DFT results

formula	case	functional	remark	result
Si(110) surface covered with SiO₂	Si dangling bond (backed by three Si, a centre of the Pb family) near the interface, 0.9 Å into the Si from interface 1, total charge 0, reaction: Si• + H2S → Si-SH + H	HSE06	one path at one site in one model; the bonds that change differ from those named; the released atom ends up bonded, not free; the products have a lower arrangement; not checked against measurements	formation energy of the final state from the neutral dangling bond and gas-phase H₂S 0.68 eV
reaction Ru(chd)(CO)3* → Ru(cyclo[CH2CHCHCHCHCH])(CO)3* + H* on Al-terminated RuAl(100) precovered with 14.9 Al per nm²	1.61 nm² cell, chd: 1,3-cyclohexadiene	rev-vdW-DF2	the layer is metastable	stretched C-H bond length in the TS geometry (bond breaking) 1.75 angstrom; magnitude of the TS imaginary frequency with the slab atoms held fixed 484 cm-1; Q_ads^TS (Bader, net) -3.59 e; ZPVE correction to the forward barrier height -0.24 eV
gas-phase conversion of VCl₄ to V(CH₃O)Cl₃ via protonolysis by CH₃OH with release of HCl	-	r²SCAN-D4//ωB97X-D3(BJ)	the same calculation in ωB97M-V missed its lab check on transition metals' reaction enthalpies	enthalpy change from reactants to products at 298 K -21.4 kJ mol⁻¹
amorphous In-Ga-Zn oxide (In:Ga:Zn = 3:2:1)	O atom (bonded to 1 In and 2 Ga; 3.16 Å from the defect) at interstitial H (charge +1; as a hydroxyl; nearest metals Ga at 2.4 Å, Zn at 2.5 Å, Ga at 2.8 Å, Zn at 2.9 Å and Ga at 3.1 Å)	HSE06 on r²SCAN geometries	such values missed their lab check; a learned potential made the glass	¹⁷O quadrupolar coupling constant C_Q 5.37 MHz